Pd3Ni3GeSi2 in P-6 by DFT-PBEsol -> c33 233.7 GPa, c44 105.7 GPa, Poisson's ratio (Hill) 0.354, longitudinal sound velocity vl (polycrystalline) 5.615 km/s, vt (polycrystal) 2.670 km/s, Debye temperature from elastic constants 384.4 K
ZrMo4 in R-3m by hybrid DFT (HSE06) -> theoretical bandgap energy 0.00 eV
La3As2Bi in P-3m1 by DFT (r2SCAN) -> cell parameter a 4.477 Å, unit cell dimension c 11.06 Å, density 6.706 g/cc, mean nearest-neighbor separation 3.146 Å
LiYPdSi in F-43m by DFT (r2SCAN) -> direction-averaged hole mass mh (harmonic mean) 0.240 mₑ